First-principles data

With r2SCAN+rVV10 with HSE06 band edges, we obtain for the Mn_In defect in zinc blende InSb (Δμi = 0 for all elements, relative to the elemental phases) (remark: an unsure finite-size correction; not checked against measurements) a formation energy with Fermi level in mid gap of 0.69 eV and a most stable charge with Fermi level in mid gap of -1 e.
Calculations on the Bi_Ge defect in ordered GeSe₀.₇₅S₀.₂₅ in P1̄ (ordered alloy, Wyckoff site 2i with 1 S and 2 Se neighbors at an average distance of 2.53 Å, chemical potentials of the pure elements) with hybrid DFT (HSE06) (remark: not checked against measurements) yield a formation energy with Fermi level in mid gap of 0.30 eV, a most stable charge with Fermi level in mid gap of 1 e, a formation energy with Fermi level at valence band top (charge +1) of -0.43 eV and a formation energy with Fermi level at valence band top (charge -1) of 1.95 eV.
With rev-vdW-DF2 with HSE06 band edges, we obtain for the Oᵢ defect in sphalerite-type CdTe (Δμi = 0 for all elements, relative to the elemental phases) (remark: a lower state may be missing; not checked against measurements) a formation energy with Fermi level in mid gap of -0.18 eV and a most stable charge with Fermi level in mid gap of 0.00 e.
With hybrid DFT (HSE06), we obtain for the Agᵢ defect in ordered Ga₀.₂₅Al₀.₇₅P in P4̄3m (ordered alloy, chemical potentials referenced to the elemental phases) (remark: a lower state may be missing; not checked against measurements) a formation energy with Fermi level in mid gap of 2.08 eV, a most stable charge with Fermi level in mid gap of 1 e, a formation energy with Fermi level at valence band top (charge +1) of 0.92 eV and a formation energy with Fermi level at valence band top (charge -1) of 4.95 eV.
Calculations on an erbium atom occupying a boron lattice site in cubic BAs in F-43m (μ$_{i}$ = μ$_{i}$(pure element) for every species) with hybrid DFT (HSE06) (remark: the guest's 4f shell is frozen; not checked against measurements) yield a formation energy with Fermi level in mid gap of 3.94 eV, a most stable charge with Fermi level in mid gap of 0.00 e, a formation energy with Fermi level at valence band top (charge +2) of 3.14 eV and a formation energy with Fermi level at valence band top (charge 0) of 3.94 eV.
Calculations on the Sc_Ti defect in tetragonal PbTiO₃ in P4mm (Δμi = 0 for all elements, relative to the elemental phases) with r2SCAN with HSE06 band edges (remark: not checked against measurements) yield a formation energy with Fermi level in mid gap of -0.06 eV and a most stable charge with Fermi level in mid gap of -1 e.
With r2SCAN with HSE06 band edges, we obtain for the Ruᵢ defect in bixbyite La₂O₃ (Δμi = 0 for all elements, relative to the elemental phases) (remark: a lower state may be missing; not checked against measurements) a formation energy with Fermi level in mid gap of 2.40 eV and a most stable charge with Fermi level in mid gap of 2 e.
With rev-vdW-DF2 with HSE06 band edges, we obtain for the Ruᵢ defect in rhombohedral perovskite LaAlO₃ (Δμi = 0 for all elements, relative to the elemental phases) (remark: a lower state may be missing; not checked against measurements) a formation energy with Fermi level in mid gap of 7.31 eV and a most stable charge with Fermi level in mid gap of 0.00 e.
Calculations on the Alᵢ defect in ordered Mg₀.₇₅Cd₀.₂₅Te in P4̄3m (ordered alloy, chemical potentials referenced to the elemental phases) with hybrid DFT (HSE06) (remark: a lower state may be missing; not checked against measurements) yield a formation energy with Fermi level in mid gap of 1.91 eV, a most stable charge with Fermi level in mid gap of 1 e, a formation energy with Fermi level at valence band top (charge +3) of -1.71 eV, a formation energy with Fermi level at valence band top (charge +1) of 0.54 eV and a formation energy with Fermi level at valence band top (charge -1) of 5.52 eV.
Calculations on interstitial Na in rhombohedral BaTiO3 in R3m (with the pure elements as reservoirs) with rev-vdW-DF2 with HSE06 band edges (remark: a lower state may be missing; not checked against measurements) yield a formation energy with Fermi level in mid gap of 2.02 eV and a most stable charge with Fermi level in mid gap of 1 e.
With r2SCAN with HSE06 band edges, we obtain for Ce on Ge's site in α-quartz GeO2 in P3121 (with the pure elements as reservoirs) (remark: not converged with the cell's size; not checked against measurements) a formation energy with Fermi level in mid gap of -3.83 eV and a most stable charge with Fermi level in mid gap of 0.00 e.
Calculations on the Nb_Zn defect in cubic ZnTe (Δμi = 0 for all elements, relative to the elemental phases) with rev-vdW-DF2 with HSE06 band edges (remark: not checked against measurements) yield a formation energy with Fermi level in mid gap of 2.65 eV and a most stable charge with Fermi level in mid gap of 1 e.
With hybrid DFT (HSE06), we obtain for the Ptᵢ defect in ordered Ge₀.₂₅Si₀.₇₅ in P4̄m2 (ordered alloy, chemical potentials referenced to the elemental phases) (remark: a lower state may be missing; a hybrid suits this metal reservoir poorly; not checked against measurements) a formation energy with Fermi level in mid gap of 1.03 eV, a most stable charge with Fermi level in mid gap of 0.00 e and a formation energy with Fermi level at valence band top (charge 0) of 1.03 eV.
With r2SCAN+rVV10 with HSE06 band edges, we obtain for the Mnᵢ defect in alpha-SnO in P4/nmm (Δμi = 0 for all elements, relative to the elemental phases) (remark: an unsure finite-size correction; a lower state may be missing; not checked against measurements) a formation energy with Fermi level in mid gap of 1.72 eV and a most stable charge with Fermi level in mid gap of 1 e.
Calculations on the Nb_Ge defect in cristobalite-like GeSe₂ in I4̄2d (Δμi = 0 for all elements, relative to the elemental phases) with r2SCAN+rVV10 with HSE06 band edges (remark: not checked against measurements) yield a formation energy with Fermi level in mid gap of -0.60 eV and a most stable charge with Fermi level in mid gap of 0.00 e.
With r2SCAN+rVV10 with HSE06 band edges, we obtain for interstitial C in galena (PbS) in Fm-3m (in the growth that favours it most, with chemical potentials relative to the elements of 0 eV for C) (remark: a lower state may be missing; not checked against measurements) a formation energy with Fermi level in mid gap of 4.42 eV.